compound, functional, remark, shortest adsorbate-surface Rh-Rh bond length [Å], minimum bond length from adsorbed-species carbon to surface rhodium [Å], "r_max(C–C), adsorbate-internal bonds [Å]", d_Rh–C of the adsorbed species [Å]
Rh(cyclo[CH2CHCHCHCHCH])(EtCp) adsorbed on Rh(211), rev-vdW-DF2, "a bond is so stretched that an adsorbate may be little more than its pieces; some starts fell apart, so it may be short-lived", 2.57, 2.13, 1.53, 2.10